Calculated properties

With DFT-r2SCAN, we obtain for CsClF₂ (space group #166) (remark: doubtful) a hole conductivity effective mass (directional harmonic mean) of 4.335 m0.